## Li5Mn4O10 (space group P1)
r2SCAN+U results
E_form: -2.10 eV/atom

## NaMnSbO3 (space group P-1, No. 2)
r2SCAN+U results
max. atomic moment: 4.01 μB
magnetisation μ_0M: 0.00 T
energy change from FM to the most stable non-FM ordering: -16 meV per magnetic atom

## U4BN3 (space group R-3m)
DFT-r2SCAN results
crystallographic density D_x: 13.72 g cm⁻³
energy relative to the most stable decomposition products: 227 meV per atom
E_coh: 6.32 eV/atom
electronic DOS g(E_F): 0.98 per eV per atom

## Li2NiAlO4 (space group P2/m, No. 10)
r2SCAN+U results
calculated E_gap: 0.20 eV

## MnFe2TcO6 (space group R32, No. 155)
r2SCAN+U results
max. atomic moment: 4.05 μB
magnetisation μ_0M: 0.00 T
energy change from FM to the most stable non-FM ordering: -144 meV per magnetic atom

## CoSi2 (space group Cmce, No. 64)
DFT-r2SCAN results
calculated E_gap: 0.00 eV

## Na4Ni3Sb2O10 (space group C2/m, No. 12)
r2SCAN+U results
V/N: 11.4 Å³/atom

## Cs2LiGaP2 (space group Ibam, No. 72)
rev-vdW-DF2 results
E_form: -0.59 eV/atom

## LaPd2As2 (space group P4/mmm, No. 123)
DFT-r2SCAN results
V/N: 19.9 Å³/atom

## LiV2CrH6 (space group C2/m, No. 12)
DFT-r2SCAN results
max. atomic moment: 1.61 μB
magnetisation μ_0M: 0.00 T
unsigned degree of spin polarisation at E_F: 0.0 %
energy change from FM to the most stable non-FM ordering: -184.8 meV per magnetic atom

## LiMo4O8 (space group P2)
r2SCAN+U results
max. atomic moment: 1.62 μB
magnetisation μ_0M: 0.08 T

## La3Pd3ZnP2 (space group P6_3/mmc, No. 194)
DFT-r2SCAN results
crystallographic density D_x: 7.29 g cm⁻³
E_coh: 4.76 eV/atom
electronic DOS g(E_F): 0.66 per eV per atom

## tetragonal Ruddlesden-Popper Sr3Hf2O7
DFT-PBE results
crystallographic density D_x: 6.73 g cm⁻³
energy relative to the most stable decomposition products: 26 meV per atom
E_coh: 6.50 eV/atom

## Nd2ZnO4 (space group Pmm2, No. 25)
DFT-r2SCAN results
remark: 4f moments left out
net spin moment: 0.00 μB/atom

## α-B2O3 (space group P3121)
DD-r2SCANH results
DD-r²SCANH direct–fundamental gap difference E_g,dir − E_g: 0.27 eV

## NaEu2SbO6 (space group R3)
DFT-r2SCAN results
E_form: -2.41 eV/atom

## Ba3Ca2Sb3 (space group P6_3/mcm, No. 193)
DFT-PBE results
V/N: 38.0 Å³/atom

## LaOs2Si2 (space group I4/mmm, No. 139)
DFT-r2SCAN results
crystallographic density D_x: 10.50 g cm⁻³
E_coh: 6.38 eV/atom
electronic DOS g(E_F): 0.52 per eV per atom

## SrMnSi2O6 (space group C2/c, No. 15), kelvin: 600
PBEsol+DMFT on the frontier bands at 600 K, paramagnetic results
E_g from paramagnetic frontier-band DMFT: 6.1 eV
paramagnetic-state persistent on-site moment (one Cartesian component) from dynamical mean-field theory on the frontier bands: 5 μB
instantaneous on-site magnetic moment along a single axis from dynamical mean-field theory applied to the frontier bands: 5 μB

## TiCl2 (space group Fd-3m, No. 227)
r2SCAN+U+rVV10 results
E_form: -1.87 eV/atom
experimental value: TiCl2 (P-3m1): formation enthalpy = -513.8 kJ/mol, or -1.775 eV/atom (298 K)

## CaZn(CO3)2 (space group R-3)
DFT-HSE06 results
V/N: 10.8 Å³/atom

## RbNiMoF6 (space group F-43m, No. 216), transition: Curie
r2SCAN fit to orders, Monte Carlo results
Curie point from a fit to magnetic orderings: 87 K

## RbTlCl4 (space group I4_1/a, No. 88)
DFT-r2SCAN results
V/N: 33.3 Å³/atom

## ZnTi(BO3)2 (space group R-3, No. 148), compare: mixture
LDA against the same mixture results
LDA decomposition energy (compound minus competing-phase mixture): 66 meV per atom